According to r²SCAN, the (213) surface of HoIrSi3 in No. 107 has a surface energy σ of 1.4 J m-2.
At the r2SCAN+rVV10 level, LaSnGe in No. 63 shows a cell volume per atom of 27 Å³ per atom.
At the r²SCAN level, the (101) surface of Sm3NiSi2 in No. 62 shows a vacuum work function of 2.8 eV.
According to HSE06, Cs2ThTe3 in No. 12 has a lattice thermal conductivity along the most conductive direction at 300 K from the Boltzmann transport equation with HSE06 of 0.48 W/(m·K).
According to r²SCAN, AlTa7N8 in No. 225 has a ρ of 14.07 g/cm^3, a formation energy with respect to competing phases of 373 meV/atom, an E_coh of 7.12 eV per atom and a DOS(E_F) of 0.42 per eV per atom.
According to r2SCAN+rVV10, NdMo6Te4Se4 in No. 146 (no spin) (remark: 4f levels left out) has a computed energy gap of 0.0 eV.
At the r²SCAN level, Ca13Pr2 in No. 2 shows a bulk modulus B_0 of 19 GPa.
According to r²SCAN, YZr2N3 in No. 164 has a heat of formation of -2.0 eV per atom.